Task: estimate the hybrid DFT (HSE06) result for Ge on Al's site next to Si on Al's site in α-Al2O3 in R-3c (charge +1, spin 1/2, about C1 symmetry, nucleus: Al with 6 O at 1.84 to 2.00 Å, 3.43 Å from the atom with the most spin) (remark: this charge is never the stable one; the isotropic part lacks core polarization).
Answer: isotropic ²⁷Al hyperfine coupling a 7.21 MHz and axial ²⁷Al hyperfine coupling b (A∥ = a + 2b) 0.96 MHz